Simulation summary

At the rev-vdW-DF2 level, ZrTi2Se6 in P-31m shows a DOS within ~0.2 eV of E_F of 0.274 states/eV per atom.
At the AM05 level, Co2Pt2PdNi in P4mm shows a DOS within ~0.2 eV of E_F of 1.075 states/eV per atom, a spin polarisation near the Fermi level of -62.75 % and a largest on-site spin moment of 1.996 μB.
According to HSE06, Zn4GeSb3 in Pm-3m (keeping the Au4GeSb3 lattice) has a DOS within ~0.2 eV of E_F of 0.374 states/eV per atom.
According to r2SCAN, orthorhombic SrCuO2 ([001], [100] shear strain component = +1.12%) has a DOS within ~0.2 eV of E_F of 0.169 states/eV per atom, a strain-induced change in total energy of 0.208 meV/atom and a shear stress component of 0.404 GPa.
According to MS-B86bl, MnCo2Pb in Fm-3m (-1.5% [001] uniaxial strain) has a DOS within ~0.2 eV of E_F of 0.550 states/eV per atom, a mean Fermi speed of 4.252 10⁵ m/s, a spin polarisation near the Fermi level of 7.36 %, a largest on-site spin moment of 3.490 μB, a strain-induced change in total energy of 1.250 meV/atom and a uniaxial normal stress (compression negative) of -1.993 GPa.
At the PBEsol level, Zr6AlCrO2 in Amm2 (under 8 GPa pressure) shows a DOS within ~0.2 eV of E_F of 0.691 states/eV per atom.
According to HSE06, Nb3Al2Mo3 in Immm has a DOS within ~0.2 eV of E_F of 0.401 states/eV per atom.
At the LDA level, Ba2Li6In in P-3m1 (remark: doubtful: the k-mesh, or the interpolation on it, may be too coarse) shows a DOS within ~0.2 eV of E_F of 0.645 states/eV per atom.
At the LDA+SOC level, Fe2Si in P-3m1 (+1.6% [0001] uniaxial strain) shows a DOS within ~0.2 eV of E_F of 0.707 states/eV per atom, a largest on-site spin moment of 2.405 μB and a largest orbital moment magnitude on any atom of 0.050 μB.
According to r²SCAN+rVV10, V2CrTe6 in C2/m has a DOS within ~0.2 eV of E_F of 0.518 states/eV per atom, a spin polarisation near the Fermi level of 51.50 % and a largest on-site spin moment of 3.114 μB.
At the WC level, rock-salt GaTe in Fm-3m (at 2 GPa) shows a DOS within ~0.2 eV of E_F of 0.387 states/eV per atom and a mean Fermi speed of 11.76 10⁵ m/s.
At the HSE06 level, Lu3PdNi2 in P4/mmm ((100) plane strained biaxially by +2%) shows a DOS within ~0.2 eV of E_F of 0.501 states/eV per atom, a strain-induced change in total energy of 9.186 meV/atom and a ⟨σ_∥⟩ (tension positive) of 4.022 GPa.
According to PBEsol, Bi2RuAlO6 in R-3m (keeping the Bi2RuFeO6 lattice) has a DOS within ~0.2 eV of E_F of 0.328 states/eV per atom, a spin polarisation near the Fermi level of -89.86 % and a largest on-site spin moment of 0.771 μB.
At the BEEF-vdW level, Nb3Ru2Mo2 in R-3m shows a DOS within ~0.2 eV of E_F of 0.966 states/eV per atom.
According to N12, TaWZr2C4 in R-3m has a DOS within ~0.2 eV of E_F of 0.294 states/eV per atom.
According to HSE06, UPdGa in P-62m has a DOS within ~0.2 eV of E_F of 0.385 states/eV per atom, a spin polarisation near the Fermi level of -4.18 % and a largest on-site spin moment of 2.078 μB.